Crystal & System & Functional & Result \\
\hline
gaseous ZrCl4(NCMe) & name: (acetonitrile)tetrachlorozirconium & ωB97M-V//ωB97X-D3(BJ) & anion energy at the rearranged equilibrium geometry minus that at the neutral geometry -0.67 eV \\
gaseous VCl3(NHtBu) & name: (tert-butylamido)trichlorovanadium & ωB97M-V//ωB97X-D3(BJ) & E(anion, optimized) − E(anion, neutral geometry) -0.53 eV \\
gaseous SnF4(C2H4) & name: (ethylene)tetrafluorotin & ωB97M-V//ωB97X-D3(BJ) & E_anion(relaxed, weakly bound fragments) − E_anion(neutral geometry) -1.25 eV \\